the aqueous-phase Ge–Ge cleavage reaction of Ge(GeH3)(OH)2-GeH3 (a cluster model for Ge) with HF (6 further explicit waters, etchant at 1 mol/L, associative path) was studied in r2SCAN-D4/SMD//B3LYP-D4 (remark: this method missed its lab check; the change with temperature is unreliable; ωB97M-V's barriers for Ge and SiGe are far above those from measured etch rates), where its log10 of the per-bond transition state theory rate in s⁻¹ at 80 °C in 1 M etchant equals -6.4.
Within CCSD(T)//ωB97X-D3(BJ), the gas-phase dissociative electron attachment e⁻ + PCl2(OtBu) → PCl(OtBu) + Cl⁻ (remark: not checked against measurements) is found to have a thermochemical threshold Eth(0 K) of -0.09 eV.
Within r2SCAN, an O atom (bonded to 2 Ga and 1 Zn; 3.73 Å from the defect) at interstitial H (charge +1; as a hydroxyl; nearest metals Ga at 2.3 Å, Zn at 2.4 Å, Ga at 2.4 Å, Ga at 2.6 Å and Zn at 2.7 Å) in Ga-Zn-O in the amorphous phase (Ga:Zn at. ratio 1:2) (remark: such values missed their lab check; a learned potential made the glass) is found to have a ¹⁷O NMR quadrupolar coupling parameter C_Q of 5.76 MHz and an asymmetry parameter η of the electric field gradient tensor of 0.20.
Within HSE06, a defect pair of Ga incorporated on the Zr sublattice and Al incorporated on the Zr sublattice in monoclinic ZrO2 in P21/c, #14 (charge -1, spin 1/2, about C1 symmetry, nucleus: Zr with 7 O at 2.03 to 2.29 Å, 2.23 Å from the atom with the most spin) (remark: this charge is never the stable one) is found to have a ⁹¹Zr quadrupole coupling constant CQ of 36.4 MHz, a ηQ of 0.36, a site spin magnetisation (Voronoi-cell integration) of -0.008 electrons, a s-projected spin magnetization within the atom's PAW sphere of -0.002 electrons and a d-orbital spin population in the atom's PAW sphere of -0.007 electrons.
a single Ni adatom at a type-A step edge (square microfacet) of Hf(0001) was studied in PBEsol, where its distance to the nearest Hf atom at the step's foot equals 2.49 Å and its magnitude of the Hirshfeld spin moment at the step's foot equals 0.00 Bohr magnetons.
Within LDA, wurtzite AlN with 8.33% Zn and 8.33% Hf on the cation sublattice ((0001) film at -2% biaxial strain, one quasi-random Al40Zn4Hf4N48 cell, uniform polarization reversal through the layered hexagonal structure) (remark: the same calculation in r2SCAN+rVV10 missed its lab check; real films switch at far lower fields) is found to have an intrinsic coercive field for forward switching, from the steepest slope of the energy path of 39.4 MV/cm and a backward intrinsic coercive field (maximum-slope estimate from the switching path) of 39.2 MV/cm.
A surface Ti atom (bonded to 5 N, and to Cl of the adsorbate; 0.1 Å below the adsorbate-free surface's top heavy atom; one of 3 alike) beside the adsorbed product of the step ZrCl4 → ZrCl3* + Cl* on clean (100) surface of TiN (coverage 0.86 per nm²) was studied in RPBE ΔSCF on r2SCAN+rVV10 geometries (remark: its lab check passed, but had no case like this; the product may have lower forms), where its ΔEB(Ti 2p3/2) relative to the substrate line equals 0.05 eV.
(001)-oriented polar orthorhombic Hf0.5Zr0.5O2 (space group Pca2_1) between short-circuited titanium-terminated TiN(111) electrodes (8 cation planes thick, ordered alloy, rock-salt TiN strained to fit the film, abrupt single-domain model, polarization counted from cubic fluorite, polarized from bottom to top, with one added O atom between cation planes 7 and 8 from the bottom, one per 79 Å², neutral cell, planes counted from the interface that the polarization points away from) was studied in r2SCAN+rVV10 (remark: not checked against measurements; the added atom left the layer that it was put in; the film became distorted at an interface), where its Fermi-level-referenced band shift from the defect at cation plane 1 equals 0.00 eV, its Fermi-level-referenced band shift from the defect at cation plane 2 equals 0.02 eV, its Fermi-level-referenced band shift from the defect at cation plane 3 equals 0.04 eV, its Fermi-level-referenced band shift from the defect at cation plane 4 equals 0.05 eV, its Fermi-level-referenced band shift from the defect at cation plane 5 equals 0.04 eV and its Fermi-level-referenced band shift from the defect at cation plane 6 equals -0.02 eV.
the reaction Si2Cl6* → SiCl2SiCl3* + Cl* on Si-terminated C54-TiSi2(111) precovered with 8.8 CH3 per nm² (1.36 nm² cell) was studied in r2SCAN+rVV10//rev-vdW-DF2 (remark: the same calculation in rev-vdW-DF2 missed its lab check on clean surfaces' barriers; the surface itself rearranges; may include a further rebuilding of the surface; the barrier may be too low, as DFT didn't follow the whole path), where its ETS − EIS, with the adsorbed reactant as initial state equals 1.70 eV and its apparent activation energy relative to the gas-phase reactant equals 1.25 eV.
Within LC-ωPBE-D3(BJ)/SMD//B3LYP-D4, H3PO4-assisted hydrolysis of the Si–N bond in the silicon nitride cluster model Si(OH)3-NHSi(NH2)3 in aqueous solution (3 further explicit waters, etchant at 1 mol/L, associative path) (remark: this method missed its lab check; ωB97M-V's Si-N barriers are far below those from measured etch rates) is found to have a Δ‡G at 25 °C (greatest increase from the reactants or any preceding local minimum) of 60.5 kJ/mol and a log10 of the per-bond transition state theory rate in s⁻¹ at 25 °C in 1 M etchant of 2.2.
CC(O)O adsorbed on Rh(100) was studied in rev-vdW-DF2, where its shortest adsorbate-to-substrate C–Rh bond distance equals 2.04 Å, its shortest adsorbate-to-substrate O–Rh bond distance equals 2.05 Å, its C–C bond length in the adsorbate equals 1.53 Å and its longest C–O bond in the adsorbed species equals 1.33 Å.
Within r2SCAN+rVV10, polar orthorhombic (Pca21) Hf0.5Zr0.5O2 with Sc on 12.5% of the cation sites and compensating vacancies on 3.12% of the O sites ((001) film at +2% biaxial strain, one quasi-random Hf14Zr14Sc4O62 cell, lowest unconstrained path found for polarization reversal in 32 formula units) is found to have a cell volume per cation at the saddle point of 34.44 Å^3 and a calculated band gap Eg (at the transition state) of 4.22 eV.
An ordered monolayer of the alcohol C10H5F17O (R-OH → RO* + ½ H2, R = 1H,1H,2H,2H-perfluorodecyl) on bare Ir(111) (2.62 molecules per nm², 1 per cell) was studied in rev-vdW-DF2 (remark: not checked against measurements; a thicker slab probably binds a little more strongly), where its grafting energy per molecule from the vapour onto the ungrafted surface (favourable when negative) equals -0.57 eV and its areal reaction energy ΔE/A (uncoated surface and gas as reference, ΔE < 0 favorable) equals -1.5 eV/nm².
An O atom (bonded to 4 In; 2.79 Å from the defect) at an O vacancy with one H 2.3 Å away (charge -1; as H on metal; the missing O was bonded to 3 In; the metals nearest to the vacant site are In at 1.3 Å, In at 2.0 Å, In at 2.5 Å, In at 3.7 Å and In at 3.8 Å) in amorphous In-Ga oxide (In:Ga = 3:1) was studied in LAK on r2SCAN geometries (remark: such values missed their lab check; a learned potential made the glass; the structure isn't a minimum in HSE06; it may ionize in a larger cell; metals trap two of the electrons, and in HSE06 such forms are almost never as stable as charge +1), where its ¹⁷O NMR quadrupolar coupling parameter C_Q equals -3.17 MHz.
Within HISS, Mo on Ti's site in tetragonal SrTiO3 in I4/mcm (net spin 0 μB at charge +2 and 1 μB at charge +1) (remark: the carrier changes its orbital on the way; depends on the cell's size; may include a distortion of the host itself; such barriers missed their lab check, and real ones can be far lower) is found to have a non-radiative electron-capture barrier by Marcus theory, starting from charge state +2 of 0.01 eV, a classical activation energy for hole capture at charge +1, from the CC diagram of 0.66 eV and a hole capture barrier from Marcus theory (initial charge state +1) of 0.59 eV.
HCOOH* dissociation to HCO* + OH* on Ru(0001) with 0.6 p-cymene/nm² preadsorbed (1.59 nm² cell, cymene: p-cymene) was studied in RPBE//rev-vdW-DF2 (remark: any barrier to entering the layer is left out), where its apparent activation energy relative to the gas-phase reactant equals 0.52 eV.